Simulation summary

| crystal | symmetry | method | remark | E_form [eV atom⁻¹] | expt. |
|---|---|---|---|---|---|
| α-Mg3Bi2 | P-3m1 | r2SCAN+rVV10 | - | -0.31 | formation enthalpy = -36.5 kcal/mol |
| CdP4 | P21/c | RPBE | - | -0.08 | - |
| Rb4Ge(P2S6)2 | C2/c | LDA | - | -0.70 | - |
| pyrite-type NiSe2 | Pa-3 | AM05 | - | -0.28 | formation enthalpy = -108.78 kJ/mol |
| Re2O7 | P212121 | HSE06, corrected for spin-orbit coupling | it relaxed far from the starting structure | -1.43 | formation enthalpy = -297.5 kcal/mol (298 K) |
| Ti3SiC2 | P63/mmc | HSE06+D3 | - | -1.02 | - |
| SmCrO3 | Pnma | r2SCAN0 | - | -3.32 | - |
| SrIn2As2 (strontium indium arsenide) | P63/mmc | r2SCAN | - | -0.81 | - |
| cobalt diphosphide | P21/c | BEEF-vdW | - | -0.47 | - |
| K2Sn2S5 (potassium tin sulfide) | C2/c | r2SCAN | - | -0.92 | - |
| L12 Rh3Nb | - | PBE+D3 | - | -0.55 | - |
| Pd2ZrGa intermetallic | Fm-3m | r2SCANh | - | -0.81 | - |
| thallium arsenic selenide | R3m | revPBE | it relaxed far from the starting structure | -0.32 | - |
| orthorhombic lithium thiogallate | - | RPBE | - | -1.00 | - |
| KAsSe2 | Cc | HSE06 | - | -0.69 | - |
| α-beryllium hydride | Ibam | SCAN | - | -0.12 | BeH2 (amorphous): formation enthalpy = -19 kJ/mol |